crystal & symmetry & system & method & result \\
\hline
ZnPd$_2$SiO$_5$ & P222$_1$ & spin polarization neglected & DFT (r2SCAN) & E$_f$ -1.6 eV/atom \\
C1b MnNiSb(331) slab & - & - & DFT (r2SCAN) & γ$_{surf}$ 1.4 J/m2 \\
Co$_2$Sc$_2$Se$_5$ & P3m1 & - & r2SCAN+rVV10 & E$_f$ -1.2 eV/atom \\
Ge$_2$As$_2$Te$_5$ & P-3m1 & - & r2SCAN+D4 & magnetic moment per atom 0.0 μ_B/atom \\